Mg substituting for Hf at the 180° domain wall on (010) in ferroelectric orthorhombic (Pca2_1) HfO₂ (defect of charge -2 at (0, 0, 0) in paraelectric parent coordinates, one per 53 Å² of wall, tetragonal pattern unreversed, polar layers unshifted) was studied in r2SCAN+rVV10 (remark: not checked against measurements; uncorrected for its images' field, which can attract the wall), where its binding energy of the defect to the domain wall, positive for attraction equals 0.044 eV and its energy difference between the two domains (absolute value) equals 0.001 eV.